Simulation summary

- Si(111), with one H on each top Si atom, then modified (H replaced by I: 0.9 per nm²), recoil ejection of SiI from the surface, kick along the outward normal to the group SiI as a whole, which has 3 Si-Si bonds to the surface and whose Si lies 2.49 Å below the highest atom, 1.15 nm² cell at 0 K: r2SCAN meta-GGA mean length of the Si-Si bonds anchoring it to the surface, before the kick 2.34 angstrom, length of the group's internal Si-I bond before the kick 2.49 angstrom, pre-recoil total Bader charge of the fragment -0.31 e
- bare Mo(110), O atom (bonded to S, and to 2 Mo of the surface; one of 2 alike) of intact adsorbed SO2, coverage 0.89 per nm²: r2SCAN ΔSCF on r2SCAN+rVV10 geometries (remark: not checked against measurements; at best metastable, as a reacted form is lower) BE(O 1s) + Φ(adsorbate-free surface) − BE(O 1s, O bonded to S in SO2 gas) -4.24 eV, O 1s BE shift, initial-state part (adsorbate-free surface WF added, reference: O bonded to S in gas-phase SO2) 0.00 eV, electronic relaxation part of the work-function-corrected oxygen 1s XPS shift vs. O attached to S in SO2 vapour (Φ of the adsorbate-free surface added) -4.24 eV
- bilayer of WSiGeN4 (N-Ge-N-W-N-Si-N from the bottom) on WSiGeN4 (N-Si-N-W-N-Ge-N from the bottom) sliding from AbBcBbA BaAcAaB to AbBcBbA CbBaBbC stacking, sites lettered from the bottom, anions in capitals: rev-vdW-DF2 (remark: not checked against measurements; this method probably binds layers somewhat too strongly) interlayer binding energy (in AbBcBbA BaAcAaB stacking) 23.33 meV/Å², sliding barrier (out of AbBcBbA BaAcAaB stacking) 32.64 meV per unit cell, sliding barrier per area (out of AbBcBbA BaAcAaB stacking) 4.306 meV/Å², sliding barrier (out of AbBcBbA CbBaBbC stacking) 1.55 meV per unit cell
- gallium nitride (GaN), F_i-F_i associate, charge -2, Cs symmetry: RPBE at r2SCAN's lattice d_min(F–Ga) at the defect (72-atom host supercell, 1 k-point) 1.946 angstrom, d(F–Ga) (2nd shortest bond at the defect, 72-site cell, 1 k-point) 1.956 angstrom
- α-cristobalite SiO2(101) slab with single (Q3) silanols at a coverage of 4.9 nm⁻², C atom (in a molecule with no bond to the surface; bonded to H, 2 C and Ru; one of 5 alike) of intact adsorbed RuCpEt(CO)2, coverage 0.61 per nm²: PBEsol ΔSCF on r2SCAN+rVV10 geometries (remark: not checked against measurements) core-level C 1s binding-energy shift (relative to C bonded to H, 2 C and Ru in gaseous RuCpEt(CO)2) -0.03 eV
- Sr- and Ta-codoped o-Hf0.5Zr0.5O2 (Pca2₁), Sr at 6.25% and Ta at 12.5% of the cation sublattice, stress-free, one quasi-random Hf13Zr13Ta4Sr2O64 cell, uniform polarization reversal with oxygen crossing the cation planes, through Pbcm: HSE06 on r2SCAN+rVV10 geometries (remark: not checked against measurements) ferroelectric switching barrier 173.4 meV per formula unit
- complexation of aqueous Zr(OH)4(H2O)2 by C5H9NO2 to form Zr(C5H8NO2)(OH)3(H2O) plus 2 H2O, ligand, in any protonation state: L-prolinate: ωB97M-V/SMD//B3LYP-D4 with no outer waters (remark: not checked against measurements, and ωB97M-V/SMD's mean absolute error on binding constants is 9.3 log units) log10 equilibrium constant (25 °C) 5.0, standard reaction Gibbs energy at 25 °C -28.7 kJ mol⁻¹
- wurtzite AlN in P63mc, As on Al's site, net spin 0 μB at charge +2 and 1 μB at charge +1: HSE06 hybrid DFT (remark: one charge is never the lowest (negative U); such energies were too low in their lab check) vertical PL energy, conduction band electron captured by the defect at q = +2 0.73 eV, vertical excitation energy from the defect level to the CBM, initial charge state +1 3.52 eV, vertical emission energy for radiative hole capture at charge state +1 2.07 eV, vertical photoionization energy for hole emission from charge state +2 4.86 eV